Calculated properties

RPBE//r2SCAN+rVV10 predicts that the reaction Ge-O-H* + Sn(NMe2)4 → Ge-O-Sn(NMe2)3* + HNMe2 (next cycle's ligand exchange; following O-H* + GeCl4 → O-GeCl3* + HCl and then O-GeCl3* + H2O → O-GeCl2(OH)* + HCl and then O-GeCl2(OH)* + H2O → O-GeCl(OH)2* + HCl and then O-GeCl(OH)2* + H2O → O-Ge(OH)3* + HCl; the grafted Ge is bonded to one O of the surface) on α-cristobalite SiO2(101) with a single-silanol density of 4.9 nm⁻² (1.63 nm² surface cell) (remark: not checked against measurements) has an adsorption energy before reaction (negative if bound) of 0.04 eV, a reaction energy (from the separated reactants to the separated products) of -0.42 eV, a reaction energy (from the separated reactants to the separated products, at the best site found) of -0.62 eV, a reaction energy (from the separated reactants to the adsorbed products, before desorption) of -0.12 eV and a desorption energy of the gaseous product of -0.30 eV. RPBE//r2SCAN+rVV10 predicts that the reaction O-H* + Ta(NMe2)5 → O-Ta(NMe2)4* + HNMe2 (first ligand exchange) on Ge(100)-2×1 covered by OH and H (one each per dimer), same-side OH arrangement along the dimer row (surface cell area 1.28 nm²) (remark: not checked against measurements) has an adsorption energy before reaction (negative if bound) of 1.30 eV, a reaction energy (from the separated reactants to the separated products) of -0.24 eV, a reaction energy (from the separated reactants to the separated products, at the best site found) of -0.43 eV, a reaction energy (from the separated reactants to the adsorbed products, before desorption) of 0.22 eV and a desorption energy of the gaseous product of -0.47 eV. r2SCAN+rVV10 predicts that the etch step (*N)SiF3 + CF4(g) → *N(CF3) + SiF4(g) (CF4 breaking the last Si-N back bond; once the site has reacted with 2 HF; the site also has a dative bond) on β-Si3N4(0001) with 6.0 NH2 and 6.0 NH per nm² (1.50 nm² cell) (remark: not checked against measurements; the reference surface relaxed to a lower form) has an adsorption energy before reaction (negative if bound) of -0.22 eV and a reaction energy (from the separated reactants to the separated products) of -0.31 eV. r2SCAN+rVV10 gives the reaction C2H4(g) → C2H4* (addition to dangling bonds; one C atom bonds to each site) at two top atoms that face each other across a trough (bare Si and bare Si) on H/Si(110) surface, H-covered everywhere but the reaction site (surface cell area 1.25 nm²) (remark: not checked against measurements; one of the step's bonds has already formed) an adsorption energy before reaction (negative if bound) of -0.74 eV.